Crystal; Space group; Functional; Result
FeZnGe; P4/nmm; r2SCAN+rVV10; heat of formation 0.0 eV atom⁻¹
Mo6SnS8; R-3; r²SCAN; "D_calc 5.58 g/cm³; formation energy ΔE_cp relative to the most competing phases 28 meV/atom; E_coh per atom 4.78 eV atom⁻¹; total density of states (TDOS) at E_F 0.70 per eV per atom"